According to PBEsol, rock-salt zirconium nitride (under uniaxial strain of +1.5% in the [001] direction, other dimensions fixed) has a lowest zone-center optical phonon frequency (negative if imaginary) of 460.1 cm-1.
According to PBE, Ba₂TiSnO₆ (P4/mmm) (under biaxial strain of -1% in the (110) plane) has an a-axis length of 4.111 Å, a cell parameter along the c axis of 8.115 Å, a crystallographic density Dx of 6.506 g/cm^3, a mean NN distance of 2.182 Å, a shortest bond length from Ti to its first coordination sphere of 1.951 Å and a longest center-to-vertex distance in the Ti coordination polyhedron of 2.055 Å.
According to PBE, FePt (Pm-3m) (remark: not the ground state) has a net magnetization of 1.70 μ_B/atom. In experiments on FePt (L1_0, P4/mmm), the saturation moment per atom is 1.7 μB (approximate value, magnetometry).
At the PBEsol level, RbGeBr₂I (P4/mmm) (under 8 GPa pressure) shows an atomic volume of 28.5 A^3/atom.
According to PBEsol, SnGeSi₂O₈ (Pmmm) has a conduction-band effective mass of 0.30 mₑ.
At the RPBE level, CoRu₃Si₈ (Pmmm) (remark: doubtful: it includes the strain energy of another functional's geometry) shows a formation enthalpy of -0.28 eV per atom.
According to PET-OMAD-S (machine-learned potential), SrAl₂HfO₆ (R32) (under 12 GPa pressure) has an atomic volume of 9.6 A^3/atom.
At the PBEsol level, Sc3Al2N5 (C2/m) (+1.5% uniaxial strain along [100]) shows a calculated lowest direct band-gap energy E_dir of 1.346 eV.
At the r2SCAN+rVV10 level, HfZr2TiSi4 (Pmm2) (at 12 GPa) shows an average DOS within approximately ±0.2 eV of the Fermi level of 0.425 states/eV per atom.
At the PBE+D3(BJ) level, SnSbCl (P3m1) (under 2 GPa pressure) shows a volume change of -5.541 %.
According to r2SCAN, NiAs-type AuSn (under uniaxial strain of +2% in the [11-20] direction, other dimensions fixed) has an average DOS within approximately ±0.2 eV of the Fermi level of 0.316 states/eV per atom, a Fermi velocity averaged over the Fermi surface of 11.79 10⁵ m/s, an energy difference ΔE with respect to the unstrained lattice of 2.829 meV per atom and a uniaxial stress σ (positive in tension) of 2.023 GPa.
At the PBE level, ZrCuInBi (P4/nmm) ((001)-plane biaxial strain: +2%, cell clamped out of plane) (remark: doubtful) shows an average in-plane normal stress (+ tensile, − compressive) of 3.652 GPa.
At the PBE+D3(BJ) level, WNbS₃Te (P3m1) (under biaxial strain of +0.8% in the (0001) plane) shows an atomic volume of 19.4 A^3/atom.
According to HSE06, GeSi₂O₆ (C2) has a calculated lowest direct band-gap energy E_dir of 6.976 eV.
According to PBEsol, BaSrHf₂O₆ (P4/mmm) has a conduction-band effective mass of 0.46 mₑ.
According to MACE-MPA-0 (machine-learned potential), NbMo₃C₂N₂ (P3m1) ([11-20] axis strained uniaxially by +1.6%) has an atomic volume of 10.6 A^3/atom.